Within HSE06 hybrid DFT, a Zn atom occupying an As lattice site (6-fold site) in monoclinic arsenic(III) telluride (1 in every 12 substituted) (remark: doubtful: it includes the strain energy of another functional's geometry) is found to have an energy of substitution of -0.11 eV.

A Ta atom occupying a W lattice site (next to 6 Mo and 2 W) in monoclinic MoW₂ in C2/m (1 in every 16 substituted) was studied in HSE06 hybrid DFT, where its energy of substitution equals -0.60 eV.

Within r2SCAN meta-GGA, a neutral Bi vacancy (next to 2 S and 4 Te) in a sheet of ordered BiSbS₀.₅Te₂.₅ (supercell of 20 atoms) (remark: doubtful: the moment doesn't fit the electron count, so bands are partly filled on this k-mesh) is found to have a computed max. energy gap near EF of 0.907 eV and a computed highest occupied to lowest unoccupied eigenvalue gap of 0.000 eV.

Within r2SCAN meta-GGA, the (112̄0) face of rhombohedral CoBaF₆ in R3̄m (10.9 Å thick film) is found to have a maximum local spin moment of 3.470 μ_B.

The (110) surface of Y2IrIn in P4/mmm (9.7 Å film) was studied in SevenNet-0 (machine-learned potential), where its surface energy σ equals 0.88 J/m2.

monoclinic CrNbMo₄W₂C₈ in Cm was studied in MACE-MPA-0 (machine-learned potential), where its Voigt–Reuss–Hill shear modulus equals 161.9 GPa, its Young's modulus (Voigt–Reuss–Hill average) equals 425.5 GPa, its highest zone-center phonon frequency of the computed cell equals 634.1 cm-1, its WMo₂CrC₄–WMo₂NbC₄ mixing energy (Imm2 endmembers as reference) equals 1.766 meV per atom, its ν (Hill average) equals 0.314 and its longitudinal acoustic velocity (polycrystalline average) equals 7.720 km s⁻¹.

The (010) face of monoclinic SnPbSTe in Cm (8.6 Å thick film) was studied in HSE06 hybrid DFT, where its E_vac − E_CBM equals 3.49 eV.

The (001) face of cubic HfPo in Fm3̄m (11.9 Å thick film) was studied in HSE06 hybrid DFT, where its computed VBM–CBM gap equals 0.00 eV.

Within HSE12, antiperovskite rubidium auride oxide is found to have a computed max. energy gap near EF of 1.371 eV and a computed highest occupied to lowest unoccupied eigenvalue gap of 1.371 eV.

Within HSE06 hybrid DFT, In3Ga2N5 in Imm2 is found to have a computed max. energy gap near EF of 1.192 eV and a computed highest occupied to lowest unoccupied eigenvalue gap of 1.192 eV.

monoclinic Sn₄Nb₂S₆Se₅Cl in Cm (dopants on nearby sites) was studied in PET-MAD-S 1.6 (machine-learned potential) (remark: doubtful: it includes the strain energy of another functional's geometry), where its pair interaction energy E_int (negative values indicate attraction) equals 0.099 eV.

Within HSE06 hybrid DFT, the (010) face of anticotunnite lithium sulphide (9.4 Å thick film) is found to have a computed lowest direct bandgap of 4.066 eV.

The (001) surface of Ca2MgO3 in Immm (19.5 Å film) was studied in HSE06 hybrid DFT, where its computed lowest direct bandgap equals 3.119 eV.

Within LAK, cubic ordered In₀.₂₅Ga₀.₇₅Sb in Pm3̄m is found to have a mean density of states in a window of roughly ±0.4 eV centred on EF of 0.521 states/eV per atom.

Within r2SCAN+rVV10, a nanosheet of 1T-palladium diselenide (1 layer thick) is found to have an IP of 5.71 eV.

The (010) face of monoclinic CdMg₂O₃ in Cc (10.1 Å thick film) was studied in r2SCAN+D3(BJ)-ATM, where its E_vac − E_CBM equals 3.46 eV.

Within HSE06 hybrid DFT, a neutral O vacancy in cubic HfYBa₂O₆ in Fm3̄m (supercell of 40 atoms) is found to have a mean density of states in a window of roughly ±0.4 eV centred on EF of 0.496 states/eV per atom.

Within HSE06 hybrid DFT, the (110) surface of Mg3Gd2Ni2 in Cmmm (11.4 Å film) is found to have a net spin moment of 2.13 Bohr magnetons per atom.

The (100) face of orthorhombic NiPdGeSi in Pmn2₁ (5.0 Å thick film) was studied in r2SCAN meta-GGA, where its work function φ equals 4.52 eV.

A neutral Cu-on-Pt antisite in tetragonal CuPd₆Pt in P4/mmm (supercell of 32 atoms) was studied in DFT (PBEsol), where its mean density of states in a window of roughly ±0.4 eV centred on EF equals 1.382 states/eV per atom.

Within r2SCAN+D3(BJ)-ATM, tetragonal Zn₂Pt₂La in I4/mmm is found to have an E_f of -0.89 eV atom⁻¹.

Within HISS, a film, in (110) orientation, of CuRhYLa (roughly 10 angstroms thick) (remark: doubtful) is found to have a mean density of states in a window of roughly ±0.2 eV centred on EF of 0.635 states/eV per atom.

A Nb atom occupying a vanadium lattice site (site 3 of 3) in trigonal V₁₀Si₆C in P3̄1m (1 in every 20 substituted) was studied in PET-OMAD-S (machine-learned potential), where its energy of substitution equals -0.18 eV.

Within rev-vdW-DF2, a nanosheet of monoclinic TaHf₂Te₆ in C2/m (1 layer thick) is found to have a work function φ of 4.72 eV.

Within DFT (PBEsol), triclinic ordered Cd₀.₅Hg₀.₂₅Mg₀.₁₂₅Zn₀.₁₂₅Te in P1 is found to have a CBM effective mass of 0.04 m₀.

monoclinic Nb₄Ta₂As₃P₃ in C2 was studied in DFT (PBEsol), where its computed highest occupied to lowest unoccupied eigenvalue gap equals 0.000 eV.

A sheet of CrSCl in P3m1 (3 layers) was studied in rVV10, where its cleavage energy Ecl equals 0.38 J/m2.

Within r2SCAN meta-GGA, monoclinic ordered Ba₀.₅Sr₁.₅MgSi₂O₇ in Cm (remark: doubtful) is found to have a harmonic mean of the directional hole effective masses of 3.346 m₀.

Within HSE06 hybrid DFT, a (100) film of YPdBC (about 9 Å thick (on the ordered crystal's own axes), with Pt for the outermost Pd) is found to have a computed VBM–CBM gap of 0.00 eV.

monoclinic ordered GaP₀.₆As₀.₄ in Cm was studied in HSE06 hybrid DFT, where its E_f equals -0.49 eV atom⁻¹.

The (100) face of tetragonal ZnRh₂Ta in I4/mmm (4.1 Å thick film) was studied in r2SCAN+SOC, where its work function φ equals 4.69 eV.

The (100) surface of weissbergite (TlSbS2) in P-1 (8.6 Å film) was studied in sX-LDA, where its E_vac − E_CBM equals 3.92 eV.